Q: What does DFT-r2SCAN give for Zr3N4 (space group Pnma)?
A: The formation energy is -1.74 eV atom⁻¹.

Task: estimate the DFT-r2SCAN result for Gd16O25 (space group R3, No. 146).
Answer: formation energy -3.60 eV atom⁻¹

Task: estimate the DFT-r2SCAN result for Gd2Ni2O7 (space group Fd-3m).
Answer: incompressibility 201 GPa

Q: What does r2SCAN+rVV10 give for InW2N3 (space group P-6m2)?
A: The formation energy is -0.52 eV atom⁻¹.